Computed values

Q: What does LAK on r2SCAN geometries give for an O atom (bonded to 1 In, 2 Ga and 1 Zn at 1.82 to 2.52 Å) in amorphous mixed oxide of indium, gallium and zinc in the atomic proportions 1:4:1 (defect-free, quenched sample 4) (remark: such values missed their lab check; a learned potential made the glass; the sign means little, as η is near 1)?
A: The electric quadrupole coupling constant C_Q of the O-17 nucleus is 4.01 MHz.

Task: estimate the LAK on r2SCAN geometries result for an O atom (bonded to 3 Ga; 2.79 Å from the defect) at an O vacancy holding one H (charge -1; as H on metal; the missing O was bonded to 1 In and 2 Ga; nearest metals Ga at 1.4 Å, Ga at 1.6 Å, In at 2.4 Å, Ga at 2.8 Å and Ga at 3.4 Å) in amorphous indium gallium oxide with an atomic In:Ga ratio of 1:5 (remark: such values missed their lab check; a learned potential made the glass; metals trap two of the electrons, and in HSE06 such forms are almost never as stable as charge +1).
Answer: electric quadrupole coupling constant C_Q of the O-17 nucleus 5.34 MHz

Task: estimate the LAK on r2SCAN geometries result for an O atom (neighbours In at 2.09 Å (which has 5 O), In at 2.10 Å (5 O), In at 2.23 Å (6 O); 2.7 Å from the defect) at an O vacancy holding one H (charge +1; as H on metal; the missing O was bonded to 2 In and 1 Ga; nearest metals Ga at 2.0 Å, In at 2.1 Å, In at 2.2 Å, In at 3.4 Å and In at 3.6 Å) in amorphous In-Ga oxide (In:Ga = 2:1) (remark: such values missed their lab check; a learned potential made the glass; includes a lasting rearrangement of the glass).
Answer: electric quadrupole coupling constant C_Q of the O-17 nucleus 4.77 MHz and electric field gradient asymmetry parameter 0.77

Task: estimate the LAK on r2SCAN geometries result for an O atom (bonded to 3 In and 1 Ga; 2.59 Å from the defect) at interstitial H (charge -1; as H on metal; nearest metals Ga at 1.9 Å, Ga at 2.0 Å, In at 2.0 Å, Zn at 2.6 Å and In at 3.3 Å) in amorphous mixed oxide of indium, gallium and zinc in the atomic proportions 2:3:1 (remark: such values missed their lab check; a learned potential made the glass; usually not the lowest form at this charge).
Answer: electric quadrupole coupling constant C_Q of the O-17 nucleus 2.36 MHz

Q: What does LAK on r2SCAN geometries give for an O atom (neighbours Ga at 1.80 Å (which has 4 O), Ga at 1.83 Å (4 O), Zn at 2.22 Å (5 O); 3.14 Å from the defect) at an O vacancy holding one H (charge +1; as H on metal; the missing O was bonded to 3 Ga; nearest metals Ga at 1.8 Å, Ga at 1.9 Å, Ga at 2.8 Å, Ga at 3.5 Å and Ga at 3.7 Å) in amorphous gallium zinc oxide with an atomic Ga:Zn ratio of 2:1 (remark: such values missed their lab check; a learned potential made the glass; includes a lasting rearrangement of the glass; the sign means little, as η is near 1)?
A: The electric quadrupole coupling constant C_Q of the O-17 nucleus is -4.99 MHz and the electric field gradient asymmetry parameter is 0.85.

Q: What does r2SCAN with semicore states give for an O atom (bonded to 2 In and 2 Ga at 1.86 to 2.55 Å) in amorphous In-Ga oxide (In:Ga = 1:2) (defect-free, quenched sample 8) (remark: such values missed their lab check; a learned potential made the glass)?
A: The electric quadrupole coupling constant C_Q of the O-17 nucleus is 4.05 MHz.

Task: estimate the LAK on r2SCAN geometries result for an O atom (bonded to 2 Ga and 1 Zn; 2.93 Å from the defect) at an O vacancy (charge +2; the missing O was bonded to 2 Ga and 1 Zn; nearest metals Zn at 2.1 Å, Ga at 2.3 Å, Ga at 2.9 Å, Ga at 3.0 Å and Zn at 3.7 Å) in amorphous In-Ga-Zn oxide (In:Ga:Zn = 1:2:1) (remark: such values missed their lab check; a learned potential made the glass).
Answer: electric quadrupole coupling constant C_Q of the O-17 nucleus 4.88 MHz

Task: estimate the LAK on r2SCAN geometries result for an O atom (bonded to 1 Ga and 2 Zn; 2.89 Å from the defect) at an O vacancy (charge 0; the missing O was bonded to 2 Ga and 1 Zn; nearest metals Ga at 1.5 Å, Ga at 1.6 Å, Zn at 2.3 Å, Zn at 3.3 Å and Ga at 3.6 Å) in amorphous gallium zinc oxide with an atomic Ga:Zn ratio of 1:1 (remark: such values missed their lab check; a learned potential made the glass).
Answer: electric quadrupole coupling constant C_Q of the O-17 nucleus 5.44 MHz

Q: What does r²SCAN give for an O atom (neighbours Ga at 1.84 Å (which has 4 O), Ga at 1.84 Å (3 O), Zn at 1.89 Å (4 O); 2.61 Å from the defect) at an O vacancy holding one H (charge -1; as H on metal; the missing O was bonded to 3 Ga; nearest metals Ga at 1.8 Å, Ga at 1.8 Å, Ga at 1.9 Å, Zn at 3.6 Å and Ga at 3.6 Å) in amorphous Ga-Zn oxide (Ga:Zn = 5:1) (remark: such values missed their lab check; a learned potential made the glass; metals trap two of the electrons)?
A: The electric quadrupole coupling constant C_Q of the O-17 nucleus is 4.38 MHz and the electric field gradient asymmetry parameter is 0.60.

Q: What does r²SCAN give for an O atom (bonded to 4 In; 3.33 Å from the defect) at an O vacancy (charge 0; the missing O was bonded to 3 In; nearest metals In at 1.7 Å, In at 1.8 Å, In at 2.1 Å, In at 3.5 Å and In at 3.8 Å) in amorphous indium zinc oxide with an atomic In:Zn ratio of 5:1 (remark: such values missed their lab check; a learned potential made the glass; it may ionize in a larger cell)?
A: The electric quadrupole coupling constant C_Q of the O-17 nucleus is -2.48 MHz and the electric field gradient asymmetry parameter is 0.59.

Q: What does HSE06 on r2SCAN geometries give for an O atom (bonded to 2 In and 2 Zn; 2.42 Å from the defect) at an O vacancy holding one H (charge -1; as H on metal; the missing O was bonded to 4 Zn; nearest metals Zn at 1.7 Å, Zn at 1.7 Å, Zn at 1.9 Å, Zn at 2.3 Å and Zn at 3.2 Å) in amorphous indium zinc oxide with an atomic In:Zn ratio of 1:2 (remark: such values missed their lab check; a learned potential made the glass; it may ionize in a larger cell; metals trap two of the electrons, and in HSE06 such forms are almost never as stable as charge +1)?
A: The electric quadrupole coupling constant C_Q of the O-17 nucleus is 2.56 MHz.

Task: estimate the HSE06 on r2SCAN geometries result for an O atom (bonded to 3 In and 1 Ga; 3.59 Å from the defect) at interstitial H (charge -1; as H on metal; nearest metals In at 1.8 Å, Zn at 2.7 Å, In at 2.9 Å, In at 3.3 Å and Ga at 3.3 Å) in amorphous mixed oxide of indium, gallium and zinc in the atomic proportions 10:1:1 (remark: such values missed their lab check; a learned potential made the glass; the structure isn't a minimum in HSE06; usually not the lowest form at this charge).
Answer: electric quadrupole coupling constant C_Q of the O-17 nucleus -2.43 MHz

Task: estimate the r²SCAN result for an O atom (bonded to 4 In; 2.73 Å from the defect) at an O vacancy holding one H (charge -1; as H on metal; the missing O was bonded to 3 In and 1 Zn; nearest metals In at 1.6 Å, In at 2.0 Å, Zn at 2.1 Å, In at 2.7 Å and In at 3.4 Å) in amorphous mixed oxide of indium, gallium and zinc in the atomic proportions 5:1:3 (remark: such values missed their lab check; a learned potential made the glass; it may ionize in a larger cell; metals trap two of the electrons, and in HSE06 such forms are almost never as stable as charge +1).
Answer: electric quadrupole coupling constant C_Q of the O-17 nucleus 1.39 MHz and electric field gradient asymmetry parameter 0.60

Task: estimate the r²SCAN result for an O atom (bonded to 1 In and 3 Zn; to 1 In and 2 Zn without the defect; 3.95 Å from the defect) at an O vacancy (charge +2; the missing O was bonded to 1 In and 2 Zn; nearest metals Zn at 2.1 Å, Zn at 2.1 Å, In at 2.5 Å, In at 3.4 Å and Zn at 3.5 Å) in amorphous In-Zn oxide (In:Zn = 1:1) (remark: such values missed their lab check; a learned potential made the glass).
Answer: electric quadrupole coupling constant C_Q of the O-17 nucleus 2.27 MHz and electric field gradient asymmetry parameter 0.37

Task: estimate the r2SCAN with semicore states result for an O atom (bonded to 3 Ga at 1.86 to 1.91 Å) in amorphous In-Ga oxide (In:Ga = 1:1) (defect-free, quenched sample 8) (remark: such values missed their lab check; a learned potential made the glass).
Answer: electric quadrupole coupling constant C_Q of the O-17 nucleus 6.50 MHz

Task: estimate the HSE06 on r2SCAN geometries result for an O atom (bonded to 3 In and 1 Zn; 2.73 Å from the defect) at an O vacancy holding two H (charge +2; as one H on metal and a hydroxyl; the missing O was bonded to 3 In; nearest metals In at 2.1 Å, In at 2.1 Å, In at 2.2 Å, In at 3.0 Å and In at 3.5 Å) in amorphous mixed oxide of indium, gallium and zinc in the atomic proportions 4:1:1 (remark: such values missed their lab check; a learned potential made the glass; the structure isn't a minimum in HSE06).
Answer: electric quadrupole coupling constant C_Q of the O-17 nucleus -1.65 MHz